Calculated properties

sodium metathioantimonite in No. 12 by r²SCAN with independent particles and HSE06's gap, where absorption reaches 1 per μm → optical absorption edge taken at α = 1 μm⁻¹ 0.64 eV
Bi2Si3O9 in No. 176 by r²SCAN with independent particles and HSE06's gap, where absorption reaches 1 per μm (remark: 0.68 eV above the gap) → optical absorption edge taken at α = 1 μm⁻¹ 5.95 eV
BT2 in No. 5, gap: HSE06, wavelength: 589, thickness: 500 by r²SCAN+rVV10 with independent particles and HSE06's gap, where absorption reaches 1 per μm (remark: by direct transitions alone, 0.76 eV above the indirect gap) → optical absorption edge taken at α = 1 μm⁻¹ 4.41 eV
BaZnPF in P4/nmm by r²SCAN+rVV10 with independent particles and HSE06's gap, where absorption reaches 1 per μm (remark: 1.41 eV above the gap) → optical absorption edge taken at α = 1 μm⁻¹ 2.63 eV
Zr3O3N2 in No. 63 by r²SCAN+rVV10 with independent particles and HSE06's gap, where absorption reaches 1 per μm (remark: by direct transitions alone, 0.14 eV above the indirect gap) → optical absorption edge taken at α = 1 μm⁻¹ 4.23 eV
ordered ZnSe0.8S0.2 in No. 160 by r²SCAN with independent particles and HSE06's gap, where absorption reaches 1 per μm → optical absorption edge taken at α = 1 μm⁻¹ 2.43 eV
ScAl3N4 in I-42m by r²SCAN with independent particles and HSE06's gap, where absorption reaches 1 per μm (remark: by direct transitions alone, 0.69 eV above the indirect gap) → optical absorption edge taken at α = 1 μm⁻¹ 4.80 eV
Ca3Ga2Si3O12 garnet by an independent-particle absorption spectrum (r²SCAN, shifted to HSE06's gap) (remark: 0.60 eV above the gap) → optical absorption edge taken at α = 1 μm⁻¹ 7.04 eV